{"compound": "Si2HCl5", "space_group": "No. 14", "method": "r2SCAN+D3(BJ)", "directionally averaged hole effective mass (harmonic mean) [m_0]": 2.899}
{"compound": "Cu3AsS3Se", "space_group": "No. 8", "method": "r2SCAN+D3(BJ)", "remark": "doubtful: it includes the strain energy of another functional's geometry", "formation energy from the elements [eV/atom]": -0.29}
{"compound": "mercury zinc sulfide (Hg3ZnS4)", "space_group": "No. 38", "system": "Ima2 site ordering", "method": "HSEsol", "calculated Eg [eV]": 0.77}
{"compound": "VReSe3Te", "space_group": "No. 6", "system": "-2% equibiaxial strain in (001)", "method": "r2SCAN+D3(BJ)", "calculated Eg [eV]": 0.00}
{"compound": "sodium yttrium cobalt oxide (NaYCo4O8)", "space_group": "No. 216", "system": "-3% equibiaxial strain in (001)", "method": "DFT (PBEsol)", "electron effective mass m* [m_0]": 1.02}
{"compound": "nickel aluminum selenide (Ni5AlSe2)", "space_group": "No. 139", "system": "+0.75% equibiaxial strain in (001)", "method": "rev-vdW-DF2", "atomic volume [Å³ per atom]": 14.6}
{"compound": "Ni-Cu compound NiCu6", "space_group": "No. 12", "method": "DFT (LDA)", "calculated Eg [eV]": 0.00}
{"compound": "CSe2", "space_group": "Pbcn", "method": "DD-r2SCANH", "calculated lowest direct bandgap [eV]": 4.298}
{"compound": "Er-V compound ErV2", "space_group": "No. 191", "method": "MACE-MPA-0 (machine-learned potential)", "remark": "doubtful: it relaxed to a cell whose proportions differ from the given one's by over 8%", "elastic stiffness coefficient c11 [GPa]": -49.27, "elastic stiffness coefficient c12 [GPa]": 256.1, "elastic stiffness coefficient c13 [GPa]": 61.26, "elastic stiffness coefficient c33 [GPa]": 83.84, "elastic stiffness coefficient c44 [GPa]": 33.84}
{"compound": "Ir-Cu-Zn-Ga compound IrCuZnGa", "space_group": "No. 119", "method": "PET-OMat-S (machine-learned potential)", "bulk modulus K [GPa]": 163}
{"compound": "VPtS2Te2", "space_group": "No. 10", "method": "rev-vdW-DF2", "formation energy from the elements [eV/atom]": -0.47}
{"compound": "Re-Ir compound Re3Ir", "space_group": "No. 221", "system": "-2% equibiaxial strain in (001)", "method": "hybrid DFT (HSE06)", "calculated Eg [eV]": 0.00}
{"compound": "Hf-Ir-In compound HfIrIn5", "space_group": "No. 123", "method": "r2SCAN+rVV10", "average DOS within approximately ±0.2 eV of the Fermi level [states/eV per atom]": 0.405}
{"compound": "Sr2HfZrF12", "space_group": "C222", "system": "on the lattice of Ba2HfZrF12", "method": "HSE06+BSE", "Eb^exc of the direct-exciton ground state [eV]": 2.620, "photon energy of the first optically allowed exciton resonance [eV]": 6.483, "BSE refractive index at 589 nm": 1.589}
{"compound": "PoAsBr", "space_group": "No. 156", "method": "vdW-DF-cx", "lowest zone-centre optic mode frequency (negative when imaginary) [cm⁻¹]": 78.25}
{"compound": "barium silver aluminum sulfide (BaAg2AlS4)", "space_group": "No. 121", "method": "r2SCAN+SOC", "average DOS within approximately ±0.2 eV of the Fermi level [states/eV per atom]": 0.390}
{"compound": "V3CuN", "space_group": "Pm-3m", "system": "on the lattice of Co3CuN", "method": "PET-OMat-S (machine-learned potential)", "bulk modulus K [GPa]": 380}
{"compound": "strontium nickel tin silicide (Sr2Ni2SnSi3)", "space_group": "No. 8", "system": "uniaxial strain ∥ [100]: +0.75%", "method": "HISS", "calculated Eg [eV]": 0.00}
{"compound": "HgSe", "space_group": "R3m", "method": "DFT (r2SCAN)", "D_calc [g cm⁻³]": 7.811, "average nearest-neighbor distance [Å]": 2.682, "unit-cell edge length a [Å]": 4.380, "unit-cell edge length c [Å]": 42.92, "⟨dNN⟩ (Hg site, 4-fold coordination) [Å]": 2.682, "experimental value": "HgSe (tiemannite, F-43m): density = 8.266 g/cm³"}
{"compound": "Cu2IrAl3", "space_group": "P4/mmm", "method": "hybrid DFT (HSE06)", "calculated Eg [eV]": 0.00}
{"compound": "Sr-Pd-Ga compound SrPdGa", "space_group": "No. 189", "method": "DFT (r2SCAN)", "formation energy from the elements [eV/atom]": -0.63}
{"compound": "YTiAu6", "space_group": "Pmm2", "method": "SevenNet-l3i5 (machine-learned potential)", "atomic volume [Å³ per atom]": 19.0}
{"compound": "platinum silicide (Pt7Si)", "space_group": "No. 225", "method": "PET-OMat-S (machine-learned potential)", "formation energy from the elements [eV/atom]": -0.16}
{"compound": "Ta-Mo-Pt-Co compound TaMo3Pt2Co2", "space_group": "No. 42", "method": "hybrid DFT (HSE06)", "formation energy from the elements [eV/atom]": -0.05}
{"compound": "Ga2CrTeO8", "space_group": "Cmmm", "system": "+2.4% biaxial strain in the (001) plane", "method": "TM", "remark": "doubtful: the cell isn't fully relaxed", "highest spin magnetic moment among all atomic sites [Bohr magnetons]": 1.980, "strain energy per atom [meV per atom]": 12.41, "direction-averaged in-plane stress σip (positive for tension) [GPa]": 7.847}
{"compound": "silver oxide", "space_group": "No. 166", "system": "+1.2% equibiaxial strain in (0001)", "method": "vdW-DF2", "average DOS within approximately ±0.2 eV of the Fermi level [states/eV per atom]": 0.754, "strain energy per atom [meV per atom]": 0.274, "direction-averaged in-plane stress σip (positive for tension) [GPa]": 0.532}
{"compound": "Au-Co-Sn compound Au2CoSn", "space_group": "No. 225", "method": "optPBE-vdW", "remark": "not the ground state", "lowest zone-centre optic mode frequency (negative when imaginary) [cm⁻¹]": 77.42}
{"compound": "nickel cobalt hafnium oxide (NiCo2HfO6)", "space_group": "No. 146", "system": "+2.4% biaxial strain in (0001), no Poisson relaxation", "method": "HISS", "net magnetic moment μ [Bohr magnetons per atom]": 0.20}
{"compound": "Hf-Ru-Co compound Hf4Ru3Co", "space_group": "No. 47", "method": "DFT (LDA)", "remark": "doubtful", "formation energy from the elements [eV/atom]": -0.67}
{"compound": "D023 Pd3In", "method": "TM", "calculated Eg [eV]": 0.00}
{"compound": "CaPdPO6", "space_group": "No. 149", "method": "TM", "remark": "doubtful: the average over energy may be far from the value at the Fermi level itself, and can even change the other way", "average DOS within approximately ±0.2 eV of the Fermi level [states/eV per atom]": 0.683}
{"compound": "Ir-Co-Pb compound IrCoPb2", "space_group": "No. 123", "method": "MACE-MPA-0 (machine-learned potential)", "remark": "without LO-TO splitting", "top zone-centre optical mode [cm⁻¹]": 114}